* 4H-SiC [P63mc], As on Si's site next to Cl on C's site, on the hexagonal site of C and the hexagonal site of Si, net spin 1 μB at charge +1 and 0 μB at charge 0: HSE (remark: depends on the cell's size; such values missed their lab check) relaxation energy in charge state +1, from the equilibrium geometry of charge state 0 0.48 eV, SHR in charge state +1, from the geometry of charge state 0 8.2, accepting-mode phonon energy ħΩ for charge state +1, along the +1/0 configuration coordinate 53 meV, relaxation energy in charge state 0, from the equilibrium geometry of charge state +1 0.32 eV, SHR in charge state 0, from the geometry of charge state +1 5.1, accepting-mode phonon energy ħΩ for charge state 0, along the +1/0 configuration coordinate 54 meV
* monoclinic HfO2 [P21/c], C on O's site next to Sn on Hf's site, on the O site with 3 Hf neighbours at a mean 2.08 Å, net spin 2 μB at charge 0 and 1 μB at charge -1, in a metastable form at charge -1: HSE (remark: one charge is never the lowest (negative U); the spin is unsure; such values missed their lab check) relaxation energy in charge state 0, from the equilibrium geometry of charge state -1 1.03 eV, SHR in charge state 0, from the geometry of charge state -1 27, accepting-mode phonon energy ħΩ for charge state 0, along the 0/-1 configuration coordinate 32 meV, relaxation energy in charge state -1, from the equilibrium geometry of charge state 0 1.07 eV, SHR in charge state -1, from the geometry of charge state 0 27, accepting-mode phonon energy ħΩ for charge state -1, along the 0/-1 configuration coordinate 33 meV